Computed values

MgZn3SSe3 (No. 6), biaxial ε_∥ = -1%, (001) plane by r2SCAN meta-GGA => longest distance from S to its first shell of neighbours 2.461 Å, strain normal to the (001) plane 1.204 %
Ta2S5 (No. 65), at a pressure of 1.5 GPa by r2SCAN meta-GGA => longest distance from S to its first shell of neighbours 2.524 Å, change in volume -2.173 %
SnPtS2Se2 (Pm), -1.2% uniaxial strain along [010] by PBE+D3(BJ) => longest distance from S to its first shell of neighbours 2.599 Å, mean transverse strain 0.521 %
Pd2Se3S (No. 7), at a pressure of 1 GPa by rev-vdW-DF2 => longest distance from S to its first shell of neighbours 2.387 Å, change in volume -2.810 %
Ge4SSe3 (No. 6), uniaxial strain ∥ [010]: +1% by rev-vdW-DF2 => longest distance from S to its first shell of neighbours 2.517 Å, mean transverse strain -0.408 %
CdZn5S6 (Cm), +0.8% biaxial strain in the (100) plane by DFT (PBE) => longest distance from S to its first shell of neighbours 2.549 Å, strain normal to the (100) plane -0.655 %
Ta2MoReS8 (No. 8), biaxial ε_∥ = -1.2%, (100) plane by r2SCAN+D3(BJ) => longest distance from S to its first shell of neighbours 2.457 Å, strain normal to the (100) plane 0.569 %
MgAl2S4 (Pnma), +2.25% biaxial strain in the (010) plane by DFT (PBEsol) => longest distance from S to its first shell of neighbours 2.648 Å, strain normal to the (010) plane -1.422 %
Cd2SSe (No. 24) by r2SCAN meta-GGA => longest distance from S to its first shell of neighbours 2.561 Å
MgCd3S2Se2 (No. 8), biaxial ε_∥ = -2%, (001) plane by DFT (PBEsol) => longest distance from S to its first shell of neighbours 2.558 Å, strain normal to the (001) plane 2.563 %
HfSnS4 (No. 10), biaxial ε_∥ = -1.5%, (100) plane by PBE+D3(BJ) => longest distance from S to its first shell of neighbours 2.619 Å, strain normal to the (100) plane 1.019 %
demicheleite-(Br) (bismuth sulfobromide), uniaxial strain ∥ [010]: +1.2% by r2SCAN+D3(BJ) => longest distance from S to its first shell of neighbours 2.734 Å, mean transverse strain -0.439 %
ZrWS2 (No. 25) by DFT (PBE) => longest distance from S to its first shell of neighbours 2.590 Å
NbWS4 (No. 8), biaxial ε_∥ = +2.4%, (100) plane by PBE+D3(BJ) => longest distance from S to its first shell of neighbours 2.490 Å, strain normal to the (100) plane -0.773 %
demicheleite-(Cl) (bismuth sulfochloride) (No. 62), at a pressure of 1.5 GPa by r2SCAN+D3(BJ) => longest distance from S to its first shell of neighbours 2.694 Å, change in volume -4.849 %
HgZn3S3Te (No. 8), uniaxial strain ∥ [001]: +1.5% by DFT (PBEsol) => longest distance from S to its first shell of neighbours 2.532 Å, mean transverse strain -0.432 %
NbW3S8 (No. 25) by r2SCAN+D3(BJ) => longest distance from S to its first shell of neighbours 2.456 Å
Mg5ZnS6 (C2/m), -1% uniaxial strain along [100] by r2SCAN meta-GGA => longest distance from S to its first shell of neighbours 2.604 Å, mean transverse strain 0.211 %
BaPbN2C2S2Cl2 (No. 6), uniaxial strain ∥ [010]: -1.6% by DFT (PBEsol) => longest distance from S to its first shell of neighbours 1.627 Å, mean transverse strain 0.732 %
HfSnS2Se2 (No. 8), biaxial ε_∥ = +1.6%, (001) plane by DFT (PBEsol) => longest distance from S to its first shell of neighbours 2.716 Å, strain normal to the (001) plane -0.898 %
α-tin monosulfide, uniaxial strain ∥ [001]: +1% by rev-vdW-DF2 => longest distance from S to its first shell of neighbours 2.689 Å, mean transverse strain -0.314 %
HgZnS2 (No. 8), biaxial ε_∥ = -0.75%, (010) plane by r2SCAN meta-GGA => longest distance from S to its first shell of neighbours 2.553 Å, strain normal to the (010) plane 0.803 %
PbSnSTe (No. 59), uniaxial strain ∥ [001]: +2.4% by DFT (PBE) (remark: doubtful) => longest distance from S to its first shell of neighbours 3.125 Å
Pb2SnS2Se (No. 44), biaxial ε_∥ = -1.5%, (001) plane by DFT (PBEsol) => longest distance from S to its first shell of neighbours 2.960 Å, strain normal to the (001) plane 1.167 %